With GGA-PBEsol, we obtain for a tantalum atom occupying a niobium lattice site (Ta_Nb) (site 1 of 3) in Nb₅WC₂N₄ (space group Imm2, No. 44) (1 of 10 replaced) a DOS within ~0.4 eV of E_F of 0.314 states/eV per atom.
Calculations on Ni2Fe2Co2Pd (space group Pm) with PBEsol+DMFT yield a largest long-lived d-shell local moment in the paramagnetic state of 2.133 μ_B and a largest instantaneous d-shell moment m_inst of 2.537 μ_B.
Calculations on CdZnSSe(110) surface (space group Pmn2₁, No. 31) (14.0 Å thick film) with r²SCAN yield an ionization potential (IP) of 6.1 eV.
Calculations on a two-dimensional crystal of Sb₂SeTe₂ with GGA-PBEsol yield an ionization potential (IP) of 5.1 eV.
Calculations on praseodymium oxytelluride(100) surface (space group I4/mmm, No. 139) (4.0 Å thick film) with GGA-PBEsol yield a vacuum work function of 3.1 eV.
Calculations on the neutral germanium vacancy (V_Ge) (next to 3 Si and 1 Sn) in ordered Sn₀.₂Ge₀.₆Si₀.₂ (space group Cm, No. 8) (supercell size: 30 atoms) with r2SCAN+SOC yield a DOS within ~0.4 eV of E_F of 0.203 states/eV per atom.
Calculations on ZrHf2S6 (space group P-31m) with rev-vdW-DF2 yield a V/N of 22 Å³/atom.
Calculations on a slab model of the (101) surface of TaCu₅ (~10 Å slab cut parallel to {301} of the tetragonal parent structure, with Rh occupying the outermost Cu sites) with GGA-PBEsol yield a calculated E_g of 0.0 eV.
Calculations on Hf substituting for Sc (site 3 of 3) in Sc5Pt4Sn (space group P4/mmm) (1 in 20) with optB88-vdW yield a DOS within ~0.4 eV of E_F of 0.716 states/eV per atom.
Calculations on MnPd₄Cu₃Ni (space group Fmm2, No. 42) with HSE (remark: doubtful: it includes the strain energy of another functional's geometry) yield an enthalpy of formation of -0.3 eV per atom.
Calculations on an oxygen atom occupying a fluorine lattice site (O_F) in Cs₄HF₃ (space group Pm3̄m, No. 221) (1 of 12 replaced) with DD-RSH-CAM (remark: doubtful) yield a calculated widest gap in the density of states around E_F of 4.641 eV.
Calculations on neutral antisite silicon on the bismuth sublattice (Si_Bi) in a sheet of SiBiTe₃ (supercell size: 30 atoms) with HSE06+SOC yield an E_vac − E_CBM of 5.0 eV.
With GGA-PBEsol, we obtain for the (010) surface of La3SnSb2 (space group Immm) (9.7 Å film) a vacuum work function of 4.0 eV.
Calculations on the (001) surface of Rb (space group I4/mmm) (21.3 Å film) with r²SCAN yield a surface energy per unit area of 0.1 J m-2.
Calculations on Ni₃CuSn₃(010) surface (space group Cm, No. 8) (6.1 Å thick film) with GGA-PBEsol yield a DOS within ~0.2 eV of E_F of 0.621 states/eV per atom.
With r²SCAN, we obtain for SrPtGa3 (space group I4mm) an a-axis lattice constant of 4.381 angstrom and a c-axis lattice parameter of 10.64 angstrom.
Calculations on K₂YScTe₄ (space group P2/m, No. 10) with r²SCAN yield a calculated widest gap in the density of states around E_F of 1.342 eV and a calculated energy gap between occupied and unoccupied states of 1.342 eV.
With HSE, we obtain for the (001) surface of Y3Sc2 (space group C2/c) (12.4 Å film) (remark: doubtful: it includes the strain energy of another functional's geometry) a surface energy per unit area of 1.2 J m-2.
With GGA-PBEsol, we obtain for Ca₆HfO₈ (space group Fm3̄m, No. 225) an enthalpy of formation of -3.2 eV per atom.
Calculations on Sc₂GeSe (space group P4/mmm, No. 123) with GGA-PBEsol yield a DOS within ~0.4 eV of E_F of 0.285 states/eV per atom, a G_H of 46.84 GPa, a Young's modulus E in the Hill approximation of 119.3 GPa, a Poisson's ratio (Hill) of 0.273, a polycrystalline longitudinal sound velocity of 5.457 km s⁻¹ and a shear sound speed (polycrystalline) of 3.048 km s⁻¹.
Calculations on a bismuth atom occupying a tungsten lattice site (Bi_W) in monoclinic tungsten diphosphide (1 of 12 replaced) with HSE yield a substitution energy of 5.9 eV.
With HISS, we obtain for Co₃Pd(101̄0) surface (space group P6₃/mmc, No. 194) (8.9 Å thick film) a calculated E_g of 0.0 eV.
Calculations on rock-salt GaTe (space group Fm-3m) with HSE yield a DOS within ~0.2 eV of E_F of 0.362 states/eV per atom and a mean Fermi speed of 12.49 10⁵ m/s.
With sX-LDA, we obtain for a two-dimensional crystal of Ca₂SCl₂ (space group R3̄m, No. 166) (3-layer-thick film) a calculated E_g of 4.4 eV.